DFT results

Q: What does RPBE give for the (11-20) MoNaO2 surface in R-3m, #166 (8.5 Å thick film)?
A: The vacuum work function is 1.90 eV.

As measured, GaAs (cubic, F-43m) has a density of 5.31 g/cm³ (298 K).
Task: estimate the LDA result for GaAs in Cmc21.
Answer: unit-cell parameter a 3.971 Å, unit cell dimension b 6.871 Å, unit cell dimension c 6.543 Å, ρ 5.381 g/cm³, mean distance to the closest neighbouring atom 2.435 Å and average bond length from Ga to its 4 closest atoms 2.438 Å

Q: What does MACE-MPA-0 (machine-learned potential) give for the (010) ordered Sn0.5Ge0.5O2 surface in P2_1/c, #14 (9.3 Å thick film)?
A: The surface energy σ is 0.96 J/m2.

Q: What does PBEsol give for the (010) surface of InGa3AsPSb2 in Cm (8.4 Å film)?
A: The electron affinity (EA) is 3.99 eV.

Task: estimate the PBE result for As6GaIn5 in Cm, #8.
Answer: Debye temperature from elastic constants 243.1 K

Q: What does PBE+D3(BJ) give for MoSSe3W in Pmn2_1, #31?
A: The incompressibility is 58 GPa.

Task: estimate the vdW-DF-C09 result for the (110) AgAuCoGa surface in P4mm, #99 (6.1 Å thick film).
Answer: vacuum work function 4.63 eV

Task: estimate the PW91 result for a neutral O vacancy in ilmenite-type MgGeO3 in R-3 (40-atom cell, from the pure elements) (remark: doubtful: it includes the strain energy of another functional's geometry).
Answer: formation energy 4.79 eV

Q: What does PBEsol give for a neutral C monovacancy (VC) (site 1 of 2) in CSn in P6_3mc, #186 (periodic cell with 32 atoms)?
A: The average displacement of first-nearest-neighbor atoms away from the defect site is -0.065 Å and the largest atomic shift in the host crystal is 0.109 Å.

Q: What does HSE06@PBE give for AuCl3Rb in C2/m, #12?
A: The calculated energy band gap is 1.48 eV.

Q: What does rev-vdW-DF2 give for a neutral O vacancy in Na2O in Fm-3m (48-atom cell, O-rich) (remark: doubtful: it includes the strain energy of another functional's geometry)?
A: The formation energy is 5.28 eV.

Q: What does HSEsol give for the (100) ordered Cd0.5Hg0.5Te surface in Pmn2_1, #31 (9.2 Å thick film)?
A: The calculated minimum vertical band gap is 1.857 eV.

Q: What does HSE06@PBE give for the (10-10) 4H-CSi surface (H-capped slab of thickness 8.0 Å)?
A: The IP is 5.62 eV.

Q: What does HSE06@PBE give for a sheet of MgCdCl4 in C2/m (1 layer)?
A: The calculated energy band gap is 5.58 eV.

Q: What does PET-OMat-S+D3(BJ) (machine-learned potential) give for I12K8PbSn in P2/m, #10?
A: The polycrystalline shear wave velocity is 1.279 km s⁻¹ and the Debye temperature from elastic constants is 123.9 K.

Task: estimate the PBE result for the (100) surface of Si5C in I-4m2 (5.4 Å film, hydrogen-capped) (remark: doubtful: it includes the strain energy of another functional's geometry).
Answer: surface formation energy with respect to the bulk and H2 molecules -0.342 J/m2

Q: What does PBE+D3 give for a neutral Al-on-P antisite (next to 1 Al and 3 In) in InAl2P3 in P3m1 (24-atom cell)?
A: The maximum local spin moment is 0.000 μ_B.

Q: What does PBE+D3 give for I at the Te position (ITe) (site 1 of 2) in Cd6S3SeTe2 in P3m1, #156 (sublattice concentration 1/6) (remark: doubtful: it includes the strain energy of another functional's geometry)?
A: The substitution energy is 0.18 eV.

Task: estimate the PET-OMat-S (machine-learned potential) result for the (11-20) InPdSn2 surface in P-3m1, #164 (6.7 Å thick film).
Answer: surface energy σ 0.51 J/m2

Q: What does PBE+D3 give for Sn substituting for In in InGaAl2O6 in R3 (1 in 4)?
A: The calculated widest band gap in the vicinity of the Fermi level is 2.375 eV and the calculated energy separation between the highest filled and lowest empty states is 0.000 eV.

Task: estimate the PET-OMAD-S+D3(BJ) (machine-learned potential) result for Mo2S2SeTe5W2 in Pm, #6.
Answer: incompressibility 68 GPa

Task: estimate the r2SCAN result for the (11-20) ordered ZnS0.75Se0.25 surface in P3m1, #156 (3.8 Å thick film).
Answer: IP 6.47 eV

Q: What does LDA give for the (001) surface of Sc2InN3 in Immm (14.4 Å film) (remark: doubtful: it includes the strain energy of another functional's geometry)?
A: The surface energy σ is 2.98 J/m2.

Task: estimate the LDA result for neutral Zr on the Ti site (ZrTi) in ordered Zr0.5Ti0.5N in P4/mmm, #123 (periodic cell with 32 atoms).
Answer: average displacement of first-nearest-neighbor atoms away from the defect site 0.054 Å and largest atomic shift in the host crystal 0.055 Å